Calculated properties

Calculations on PtCo$_{3}$Ni (R3m) (-1.5% axial strain in the [010] direction) with r2SCAN meta-GGA yield a net magnetic moment μ of 1.3 μ_B/atom.

Calculations on MoSn$_{2}$S$_{4}$Se$_{2}$ (C2/m) with HSE06 hybrid DFT yield a net magnetic moment μ of 0.2 μ_B/atom.

With HSE06 hybrid DFT, we obtain for RbH3Cu2S2O10 (C2/m) (remark: not the ground state) a net magnetic moment μ of 0.1 μ_B/atom.

Calculations on C14H26NiO6 (P-1) with PBEsol+SOC yield a net magnetic moment μ of 0.0 μ_B/atom.

Calculations on MnIrCoGe (F$\bar{4}$3m) with DFT (PBEsol) yield a net magnetic moment μ of 1.3 μ_B/atom.

With vdW-DF-cx, we obtain for BaLaMn2S5 (P4/mmm) (+1.5% biaxial strain in the (001) plane, other dimensions held) a net magnetic moment μ of 1.0 μ_B/atom.

With DFT (PBEsol), we obtain for Mg2VPN4 (Fmm2) a net magnetic moment μ of 0.0 μ_B/atom.

Calculations on FeCoPd$_{4}$Pt$_{10}$ (C2/m) with DFT (PBEsol) yield a net magnetic moment μ of 0.5 μ_B/atom.